Computed values

| compound | symmetry | system | method | result |
|---|---|---|---|---|
| zinc-blende BP | F-43m | -1.5% biaxial strain in the (111) plane | PET-MAD-S 1.6 (machine-learned potential) | strain-induced change in total energy 7.598 meV/atom; direction-averaged in-plane stress σ$_{ip}$ (positive for tension) -7.179 GPa |
| zinc blende CdTe | - | (001) plane strained biaxially by +1.2% | MACE-MPA-0 (machine-learned potential) | strain-induced change in total energy 0.999 meV/atom; direction-averaged in-plane stress σ$_{ip}$ (positive for tension) 0.361 GPa |
| CuAu-ordered Ga$_2$PAs | P-4m2 | (001) plane strained biaxially by +1.5% | PBE+D3 | strain-induced change in total energy 3.542 meV/atom; direction-averaged in-plane stress σ$_{ip}$ (positive for tension) 1.704 GPa |
| C15 ZrZn$_2$ | Fd-3m | -1% uniaxial deformation along [001] | PET-MAD-S 1.6 (machine-learned potential) | strain-induced change in total energy 0.957 meV/atom; σ (uniaxial, tension positive) -1.833 GPa |